DFT results

With r2SCAN, we obtain for hexagonal V4InSnC2 in P-6m2 a V 3d projected DOS at the Fermi level (states/eV per V atom) of 1.13, an In 5s projected DOS at the Fermi level (states/eV per In atom) of 0.033, an In 5p projected DOS at the Fermi level (states/eV per In atom) of 0.17, a Sn 5s projected DOS at the Fermi level (states/eV per Sn atom) of 0.069, a Sn 5p projected DOS at the Fermi level (states/eV per Sn atom) of 0.20 and a C 2p projected DOS at the Fermi level (states/eV per C atom) of 0.080.